compound & space group & case & theory & result \\
\hline
SbAs$_{3}$O$_{2}$S$_{4}$ & Cm & - & HSE06+D3(BJ) & ω$_{max}$(Γ) of the simulation cell 767.1 cm⁻¹ \\
LaMn$_{2}$Ge$_{2}$N & Cmmm & biaxially strained by +2% in the (001) plane, cell otherwise fixed & PET-OMat-S (machine-learned potential) & ω$_{max}$(Γ) of the simulation cell 392.0 cm⁻¹; strain energy per atom 10.89 meV per atom; average of the two in-plane principal stresses (tension taken as positive) 5.455 GPa \\
Au$_{2}$ZnCl$_{4}$ & I$\bar{4}$ & - & PET-OMAD-S (machine-learned potential) & ω$_{max}$(Γ) of the simulation cell 275.3 cm⁻¹ \\
Sn4AsIBr4 & Cm & - & PET-OMat-S (machine-learned potential) & ω$_{max}$(Γ) of the simulation cell 155.6 cm⁻¹; excess enthalpy over a mechanical mixture of C2/m Sn$_{4}$AsI$_{5}$ and C2/m Sn$_{4}$AsBr$_{5}$ 0.571 meV per atom \\